Calculated properties

With r2SCAN+rVV10, we obtain for a (01-12) slab of antimony triazide (Sb(N3)3) [R-3, No. 148] a surface energy of 0.2 J/m2.